ScGaAl₂O₆ (P3̄m1, trigonal), (101̄0) surface, t_film = 5.4 Å; DFT (PBEsol); surface energy: 1.1 J/m^2
La₂HfZrO₇ (Imma, orthorhombic), V_La (q = 0) (site 2 of 2), 44 atoms/cell; r2SCAN+D3(BJ)-ATM; total magnetization of the cell: 2.951 Bohr magnetons; largest local magnetic moment (spin contribution): 0.369 Bohr magnetons
YNi4Sn6 (I-42m); MACE-MPA-0 (machine-learned potential); elastic stiffness constant C44: 28.13 GPa; Γ-point frequency of the computational cell's topmost phonon branch: 218.6 cm^-1; Voigt-Reuss-Hill Poisson ratio ν_VRH: 0.334; v_L (polycrystal): 3.989 km s⁻¹; S-wave velocity of the polycrystalline material: 1.994 km s⁻¹; elastic-constant Debye temperature T_D: 245.9 K
ScMoC₂, (112̄0)-cut slab, film thickness ~8 Å, plane indexed on the ordered lattice, Lu replacing the outermost Sc atoms; DFT (r2SCAN); calculated E_g: 0.0 eV
HfTi2Al4 (I4/mmm), (101) surface, 16.6 Å film; HISS; workfunction: 4.5 eV
YZr₄Ru₅ (P4/mmm, tetragonal), Sc_Y, site fraction 1/4; rev-vdW-DF2; near-Fermi-level density of states (DOS, window half-width ≈ 0.4 eV): 0.335 states/eV per atom
Cs2Rb2ZnBi2 (R-3m); hybrid DFT (HSE06) (remark: doubtful); direction-averaged hole mass m_h (harmonic mean): 1.224 m₀
CuAs3O8 (C2/m); vdW-DF; calculated gap between the highest occupied and lowest unoccupied levels: 0.000 eV
Ta₅Cr (Cmmm, orthorhombic), (010) surface, t_film = 13.6 Å; HISS+SOC; calculated E_g: 0.0 eV
Rb₃Te₂Se (P3, trigonal); hybrid DFT (HSE06); calculated E_g: 1.4 eV
TiV₂Mo (F4̄3m, cubic), (110) surface, t_film = 6.5 Å; DFT-LDA; near-Fermi-level density of states (DOS, window half-width ≈ 0.2 eV): 1.569 states/eV per atom
Co₂PtNi₂Al₅ (P4mm, tetragonal), V_Al (q = 0) (next to 5 Al, 4 Co and 4 Pt), 40-atom simulation cell, with respect to the elemental phases; r2SCAN+rVV10 (remark: doubtful: it includes the strain energy of another functional's geometry); energy of formation: 2.2 eV
CsSbF₄ (cesium tetrafluoroantimonate(III)) (C2, monoclinic), (100) surface, t_film = 7.5 Å; hybrid DFT (HSE06); surface energy: 0.1 J/m^2
SnGe₅Si₂ (Pmm2, orthorhombic), Sb_Sn, site fraction 1/4; MS0 (remark: doubtful: it includes the strain energy of another functional's geometry); energy of substitution: 0.9 eV
CoCu4Al5 (C2/m), (100) surface, 20.0 Å film; DFT (r2SCAN); surface energy: 1.8 J/m^2
Ga₈Te₄Se₃S (P1, triclinic), Cd_Ga (site 3 of 8), site fraction 1/16; rVV10 (remark: doubtful: the moment doesn't fit the electron count, so bands are partly filled on this k-mesh); total magnetization of the cell: 0.514 Bohr magnetons; largest local magnetic moment (spin contribution): 0.034 Bohr magnetons